Simulation summary

ferroelectric o-phase (Pca21) ZrO2 (111) layer between two grounded Ru (0001) contacts, 6 cation planes thick, hcp Ru strained to fit the film, abrupt single-domain model, polarization counted from cubic fluorite, with 1/2 O removed and 1/2 F added for each outermost cation at its top interface | TASK on r²SCAN+rVV10 geometries (remark: not checked against measurements) | ferroelectric modulation of the two-interface mean electron barrier (P↑ minus P↓) 0.03 eV
MFM capacitor at V = 0 (film: Pca21 Hf0.5Zr0.5O2 (001), both electrodes: TiN (111) with Ti termination), 8 cation planes thick, ordered alloy, rock-salt TiN strained to fit the film, abrupt single-domain model, polarization counted from cubic fluorite, with Zr in place of all the outermost cations at its top interface | RPBE on r²SCAN+rVV10 geometries (remark: not checked against measurements; electrons in the film probably pin an interface's barrier) | ferroelectric modulation of the two-interface mean electron barrier (P↑ minus P↓) -0.07 eV
shorted capacitor of wurtzite Al0.67Sc0.33N (0001) on Pt(111) and under Hf-ended HfN(111), 8 cation planes thick, ordered alloy with zigzag chains of the rarer cation, fcc Pt and rock-salt HfN strained to fit the film, abrupt single-domain model | PBEsol on r²SCAN+rVV10 geometries (remark: not checked against measurements; a band edge may be pinned at the Fermi level) | ferroelectric modulation of the two-interface mean electron barrier (P↑ minus P↓) -0.55 eV
a shorted capacitor of polar (Pca21) Hf0.5Zr0.5O2 (111) between Pt(111) electrodes, 6 cation planes thick, ordered alloy, fcc Pt strained to fit the film, abrupt single-domain model, polarization counted from cubic fluorite, with Si in place of all the outermost cations at its top interface | PBEsol on r²SCAN+rVV10 geometries (remark: not checked against measurements; an electrode reconstructed; rough, as the potential in the film isn't linear) | ferroelectric modulation of the two-interface mean electron barrier (P↑ minus P↓) -0.91 eV